| compound | symmetry | system | functional | nearest Ar–Ti separation [Å] | nearest Ar–Si separation [Å] | d(Ar–V_Si) with the vacancy at the nearest ideal Si site [Å] | distance from Ar to the nearest Ti vacancy [Å] | jump length of Ar [Å] |
|---|---|---|---|---|---|---|---|---|
| Ti5Si3 | P63/mcm | Ar migration by the interstitial mechanism, at the highest saddle for diffusion in three dimensions, Ar next to 5 Ti and 2 Si, host Ti/Si displaced off the lattice sites | r2SCAN | 2.28 | 2.52 | 1.11 | 1.6 | 4.59 |